Simulation summary

## non-crystalline InGaZnO$_4$, H atom (neighbours In at 1.80 Å (which has 4 O), Zn at 1.93 Å (4 O); nearest O at 2.69 and 2.73 Å) at an O vacancy holding one H (charge -1; as H on metal; the missing O was bonded to 2 In and 2 Zn; nearest metals In at 2.0 Å, Zn at 2.0 Å, In at 2.5 Å, Zn at 2.8 Å and Ga at 3.6 Å)
r2SCAN results
remark: such values missed their lab check, which had only other elements; a learned potential made the glass; it may ionize in a larger cell; metals trap two of the electrons, and in HSE06 such forms are almost never as stable as charge +1
²H quadrupole coupling constant C_Q: 0.047 MHz
η (EFG): 0.38

## amorphous In-Ga-Zn oxide (In:Ga:Zn = 2:1:2), H atom (neighbours Zn at 1.60 Å (which has 3 O), In at 2.31 Å (5 O), In at 2.32 Å (4 O); nearest O at 2.73 and 2.80 Å) at an O vacancy holding one H (charge -1; as H on metal; the missing O was bonded to 2 In, 1 Ga and 1 Zn; nearest metals Zn at 1.9 Å, In at 2.0 Å, In at 2.5 Å, Ga at 2.6 Å and Zn at 3.2 Å)
r2SCAN results
remark: such values missed their lab check, which had only other elements; a learned potential made the glass; metals trap two of the electrons, and in HSE06 such forms are almost never as stable as charge +1
²H quadrupole coupling constant C_Q: 0.061 MHz
η (EFG): 0.26

## amorphous In-Ga-Zn oxide (In:Ga:Zn = 2:1:1), H atom (neighbours Zn at 1.70 Å (which has 3 O), In at 2.08 Å (5 O), In at 2.17 Å (4 O); nearest O at 2.59 and 2.66 Å) at an O vacancy holding one H (charge +1; as H on metal; the missing O was bonded to 3 In and 1 Zn; nearest metals Zn at 1.9 Å, In at 2.2 Å, In at 2.4 Å, In at 2.6 Å and In at 3.5 Å)
HSE06 on r2SCAN geometries results
remark: such values missed their lab check, which had only other elements; a learned potential made the glass
²H quadrupole coupling constant C_Q: 0.045 MHz
η (EFG): 0.54

## amorphous indium gallium zinc oxide with an atomic ratio of In:Ga:Zn = 10:1:1, H atom (of a hydroxyl; nearest O at 0.985 and 1.75 Å; its O has In at 2.16 Å (which has 6 O), In at 2.16 Å (6 O), Zn at 2.39 Å (5 O)) at interstitial H (charge +1; as a hydroxyl; nearest metals Zn at 2.2 Å, In at 2.5 Å, In at 2.6 Å, In at 2.7 Å and In at 2.9 Å)
HSE06 on r2SCAN geometries results
remark: such values missed their lab check, which had only other elements; a learned potential made the glass
²H quadrupole coupling constant C_Q: 0.229 MHz
η (EFG): 0.02

## amorphous indium gallium zinc oxide with an atomic ratio of In:Ga:Zn = 4:2:3, H atom (neighbours Ga at 1.63 Å (which has 3 O), In at 2.00 Å (4 O); nearest O at 2.80 and 2.88 Å) at an O vacancy holding one H (charge +1; as H on metal; the missing O was bonded to 1 In, 1 Ga and 1 Zn; nearest metals Ga at 1.8 Å, In at 2.1 Å, Zn at 2.4 Å, In at 3.2 Å and Zn at 3.3 Å)
HSE06 on r2SCAN geometries results
remark: such values missed their lab check, which had only other elements; a learned potential made the glass
²H quadrupole coupling constant C_Q: 0.079 MHz
η (EFG): 0.18

## non-crystalline Ga$_2$O$_3$, H atom (of a hydroxyl; nearest O at 0.980 and 1.76 Å; its O has Ga at 1.89 Å (which has 5 O), Ga at 1.96 Å (5 O)) at interstitial H (charge -1; as a hydroxyl; nearest metals Ga at 2.4 Å, Ga at 2.4 Å, Ga at 2.5 Å, Ga at 2.8 Å and Ga at 3.2 Å)
LAK on r2SCAN geometries results
remark: such values missed their lab check, which had only other elements; a learned potential made the glass; metals trap two of the electrons, and in HSE06 such forms are almost never as stable as charge +1; includes a lasting rearrangement of the glass
²H quadrupole coupling constant C_Q: 0.238 MHz
η (EFG): 0.09